The 237Np Mössbauer parameters of Np₂SnF₁₁ in Ibam was studied in r2SCAN, where its isomer shift at Np nuclei (NpAl₂ standard) equals 16 mm/s.
Within r²SCAN + SOC, CsTl₂BrF₂ in P2₁/m is found to have a spin splitting of the valence band of 0.00 meV, a linear spin-splitting coefficient for holes of 0.00 eV Å, a conduction-band spin splitting of 0.00 meV and a conduction-band spin-splitting constant α of 0.00 eV Å.
Within HSE06, C₁₁H₁₂O₃ in C2 is found to have a calculated energy band gap of 3.66 eV.
C₁₀H₁₄MnO₁₂ in C2/c was studied in r²SCAN+U+rVV10, where its m*_h,∥c equals 11 m0 and its m_h* (∥ b) equals 14 m0.
Within r2SCAN, CaRh₂In₂ in P4/mbm is found to have a calcium 3d density of states at the Fermi energy per eV per calcium atom of 0.17, a rhodium 4d density of states at the Fermi energy per eV per rhodium atom of 0.38, an indium 5s density of states at the Fermi energy per eV per indium atom of 0.027 and an indium 5p density of states at the Fermi energy per eV per indium atom of 0.28.
Within r2SCAN, BaLaSn₃ in Cmcm is found to have an Im ε_inter at ħω = 3 eV of 13 and an Im ε_inter at ħω = 5 eV of 7.1.
Within r2SCAN, La₂CoNi₂ in Immm is found to have a largest on-site spin moment (sphere-integrated) of 1.82 μB.
Within r2SCAN, Hg-1223 (Hg-1223) is found to have an antiferromagnetic-to-paramagnetic transition temperature of 211 K, a mean-field ordering temperature of 373 K, a Curie–Weiss temperature of -331 K, a width of the magnon spectrum of 558 meV, a highest magnon speed of 150 km s⁻¹ and a minimum magnon velocity v_min of 9.1 km s⁻¹.
YFeRh₄Ga₂ in P4/mmm was studied in r2SCAN, where its R(450 nm) equals 54 %, its R(550 nm) equals 53 %, its R(633 nm) equals 53 % and its R(650 nm) equals 53 %.
Zn₁₂Bi in I4/mmm was studied in r2SCAN, where its zinc 3d density of states at the Fermi energy per eV per zinc atom equals 0.008, its bismuth 6s density of states at the Fermi energy per eV per bismuth atom equals 0.002 and its bismuth 6p density of states at the Fermi energy per eV per bismuth atom equals 0.43.
AgH₂F₃ in C2/c was studied in r2SCAN, where its conduction-band effective mass equals 0.56 m0.
Within r2SCAN, BaCaGa in I4mm is found to have a Ca–Ga nearest-neighbor distance of 3.15 Å and a Ba–Ga nearest-neighbor distance of 3.50 Å.
Within r2SCAN, Ag₂Ga₂Al₃ in P-1 is found to have an Im ε_inter at ħω = 0.5 eV of 139, an Im ε_inter at ħω = 0.75 eV of 78, an Im ε_inter at ħω = 1 eV of 55, an Im ε_inter at ħω = 1.25 eV of 39, an Im ε_inter at ħω = 1.5 eV of 31 and an Im ε_inter at ħω = 2 eV of 23.
LaPt₃AuB in P6/mmm was studied in r2SCAN, where its plasma frequency equals 4.41 eV, its root-mean-square Fermi velocity equals 6.08 ×10⁵ m/s, its ρ·λ equals 16.3 ×10⁻¹⁶ Ω m², its smallest principal plasma frequency equals 3.90 eV, its largest principal value of ω_p equals 5.30 eV and its electrical resistivity times electron mean free path (ρ·λ) for transport along the best axis equals 13.0 ×10⁻¹⁶ Ω m².
Within r²SCAN+rVV10, Bi₂Ta₃Se₆ in P6₃/mcm is found to have an occupation n_4p per Se atom of 4.4 and a mean energy of the filled selenium 4p states measured from the Fermi level of -3.63 eV.
NaAgSrI₄ in Imma was studied in r²SCAN+rVV10, where its atomic volume equals 38.8 Å^3/atom.
Cu₅Zn in C2/m was studied in r2SCAN, where its atomic volume equals 11.8 Å^3/atom.
Within r2SCAN, LaPdPt4 in P-6m2 is found to have a distance between nearest platinum atoms of 2.69 Å, a Pd–Pt nearest-neighbor distance of 2.70 Å and a La–Pd nearest-neighbor distance of 3.11 Å.
Within r²SCAN+rVV10, InSnCl₃ in R-3 is found to have a Bader partial charge averaged over In sites of 0.79 e, a Bader partial charge averaged over Sn sites of 1.30 e and a Bader partial charge averaged over Cl sites of -0.70 e.
SrCa3Si4 in Pmm2 was studied in r2SCAN, where its shear modulus equals 38.3 GPa, its Young's modulus (Y) equals 92.7 GPa, its transverse contraction ratio equals 0.21, its crystal density equals 2.69 g cm⁻³, its K equals 52.8 GPa and its universal anisotropy index (5G_V/G_R + K_V/K_R − 6) equals 0.20.
Within r2SCAN, Ni3Pd2 in R-3m is found to have a shear modulus of 78.7 GPa, a Young's modulus (Y) of 207 GPa, a transverse contraction ratio of 0.32, a crystal density of 10.2 g cm⁻³, a K of 187 GPa and a universal anisotropy index (5G_V/G_R + K_V/K_R − 6) of 0.85.
Within r2SCAN, FeAu₂ in C2/m is found to have a V_zz(Fe) of 4.08 ×10²¹ V/m² and an electric field gradient asymmetry η at the iron nucleus of 0.01.
Within HSE06, Cs2YNpSe4 in P2/m is found to have a calculated smallest valence-to-conduction band separation at the same k-point of 1.60 eV.
CsNaNpBr₆ in P-31c was studied in r²SCAN+U, where its modulus of the Np atomic spin moment with SO coupling equals 2.84 μB and its total spin magnetic moment with spin-orbit coupling equals 2.88 μB per formula unit.
Within r2SCAN, Eu3Pd2P4 in C2/m is found to have a distance between nearest phosphorus atoms of 2.28 Å, a Pd–P nearest-neighbor distance of 2.35 Å and a Eu–P nearest-neighbor distance of 3.04 Å.
Within r2SCAN, MgIn₃Sn₃ in R-3 is found to have an Im ε_inter at ħω = 3 eV of 6.1 and an Im ε_inter at ħω = 5 eV of 1.3.
BaMgSe₂ in Cmcm was studied in r²SCAN+rVV10, where its Bader partial charge averaged over Ba sites equals 1.47 e, its Bader partial charge averaged over Mg sites equals 1.65 e and its Bader partial charge averaged over Se sites equals -1.56 e.
AgAl5Te8 in P-42m was studied in r²SCAN+rVV10, where its shear modulus equals 17.8 GPa, its Young's modulus (Y) equals 45.7 GPa, its transverse contraction ratio equals 0.28, its crystal density equals 4.82 g cm⁻³, its K equals 34.4 GPa and its universal anisotropy index (5G_V/G_R + K_V/K_R − 6) equals 0.90.
Within r2SCAN, Zr₅Ge₂ in C2/c is found to have a plasma frequency of 1.86 eV, a root-mean-square Fermi velocity of 1.96 ×10⁵ m/s, a ρ·λ of 29.9 ×10⁻¹⁶ Ω m², a smallest principal plasma frequency of 1.74 eV, a largest principal value of ω_p of 1.99 eV and an electrical resistivity times electron mean free path (ρ·λ) for transport along the best axis of 26.7 ×10⁻¹⁶ Ω m².
Within r2SCAN, AmPO4 in P21/c is found to have an occupation n_2p per O atom of 4.9 and an occupied O 2p band center relative to the valence band maximum of -4.43 eV.
Within r2SCAN, sodium aurate in Cmcm is found to have a rate of change of the band gap with pressure of -24.7 meV/GPa, a calculated derivative of the band gap with respect to ln V of 0.85 eV, a calculated rate of change of the minimum vertical gap with the natural logarithm of volume of 0.86 eV and a K of 34.3 GPa.
Sc₄NiPd₂ in R-3m was studied in r2SCAN, where its Sc–Pd nearest-neighbor distance equals 2.75 Å and its Sc–Ni nearest-neighbor distance equals 2.78 Å.